Within DFT-PBE, O₈SiTi₃ in P2/m is found to have a mean distance between the titanium site and the 6 closest atoms of 1.966 Å. Within PBE+D3(BJ), O₃TiZn in C2/m is found to have a mean distance between the titanium site and the 6 closest atoms of 2.002 Å. Within DFT-PBEsol, Ge₃O₈Ti in C2/m is found to have a mean distance between the titanium site and the 6 closest atoms of 1.946 Å. Within DFT-PBE, C₃HfTi₂ in C2/m is found to have a mean distance between the titanium site and the 6 closest atoms of 2.207 Å. Mg4TiSnO8 in P2/m was studied in DFT-PBEsol, where its mean distance between the titanium site and the 6 closest atoms equals 1.977 Å. O₈Sn₃Ti in P2 was studied in DFT-PBEsol, where its mean distance between the titanium site and the 6 closest atoms equals 1.981 Å. TiMo5N6 in C2/m was studied in DFT-PBEsol, where its mean distance between the titanium site and the 6 closest atoms equals 2.117 Å. Within PBE+D3(BJ), ReS₂Se₂Ti in Pm is found to have a mean distance between the titanium site and the 6 closest atoms of 2.472 Å. Hf₂KO₆Ti in C2/m was studied in DFT-PBE, where its mean distance between the titanium site and the 6 closest atoms equals 2.079 Å. O₄SiTi in P2₁/c was studied in DFT-PBE, where its mean distance between the titanium site and the 6 closest atoms equals 1.962 Å. S₂Se₆TiW₃ in Pm was studied in PBE+D3(BJ), where its mean distance between the titanium site and the 6 closest atoms equals 2.505 Å. Within DFT-PBEsol, GeO₈Ti₃ in P2 is found to have a mean distance between the titanium site and the 6 closest atoms of 1.962 Å. Within PBE+D3(BJ), SSe₃Ti₂ in Cm is found to have a mean distance between the titanium site and the 6 closest atoms of 2.508 Å. Within PBE+D3(BJ), Mo₃S₄Se₄Ti in Pm is found to have a mean distance between the titanium site and the 6 closest atoms of 2.458 Å. Within rVV10, PdS₄Ti in P2/m is found to have a mean distance between the titanium site and the 6 closest atoms of 2.454 Å. Within PBE+D3(BJ), PtS₄Ti in P2/m is found to have a mean distance between the titanium site and the 6 closest atoms of 2.428 Å.